DFT results

optB88-vdW gives cubic MoCu (Pm3̄m) an electronic density of states near the Fermi level (within about 0.2 eV) of 1.149 states/eV per atom and a mean carrier speed at the Fermi energy of 4.484 10⁵ m/s.

SCAN gives L12 Sc₃In an electronic density of states near the Fermi level (within about 0.2 eV) of 1.872 states/eV per atom and a mean carrier speed at the Fermi energy of 1.786 10⁵ m/s.

r2SCAN+D3(BJ) gives Ta2Te3 (C2/m) (-1% uniaxial strain along [010]) an electronic density of states near the Fermi level (within about 0.2 eV) of 0.380 states/eV per atom, an E_strained − E_unstrained of 1.197 meV atom⁻¹ and an axial stress under uniaxial loading (tensile positive) of -1.117 GPa.

r2SCAN predicts that tetragonal PdSn₅Sb₄ (I4/mmm) has an electronic density of states near the Fermi level (within about 0.2 eV) of 0.512 states/eV per atom.

TM predicts that tetragonal BaMn₂PAs (I4mm) has an electronic density of states near the Fermi level (within about 0.2 eV) of 0.605 states/eV per atom, a near-EF spin polarization of -19.42 % and a largest atomic spin magnetic moment of 1.764 μ_B.

r2SCAN gives tetragonal RhCo₄Ga₅ (P4/mmm) (uniaxially strained by +1% along [001]) an electronic density of states near the Fermi level (within about 0.2 eV) of 0.414 states/eV per atom, a near-EF spin polarization of 31.57 % and a largest atomic spin magnetic moment of 0.647 μ_B.

WC predicts that hexagonal MgCuSb (P6₃/mmc) has an electronic density of states near the Fermi level (within about 0.2 eV) of 0.157 states/eV per atom.

HSE06 predicts that orthorhombic La₂Au₂AlInGa₄ (Pmm2) has an electronic density of states near the Fermi level (within about 0.2 eV) of 0.209 states/eV per atom.